{"compound": "orthorhombic Li₄GeS₃O", "space_group": "Cmc2₁", "method": "vdW-DF", "remark": "doubtful: the cell and its end members may not have kept one structure", "Li₄GeO₄–Li₄GeS₄ mixing energy (Cmcm endmembers as reference) [meV/atom]": 56.31}
{"compound": "rhombohedral Ge₃Si(112̄0) surface", "space_group": "R3m", "system": "12.0 Å film, hydrogen-capped", "method": "DFT (LDA)", "ionization potential [eV]": 4.48}
{"compound": "Sr2AgAuBi2", "space_group": "P-6m2", "system": "(11-20) surface, 4.9 Å film", "method": "DFT-PBE", "calculated smallest direct gap [eV]": 0.669}
{"compound": "monoclinic MgHg₂Zn₃O₆", "space_group": "C2", "method": "PET-MAD-S 1.6+D3(BJ) (machine-learned potential)", "volume [Å³ per atom]": 13.4}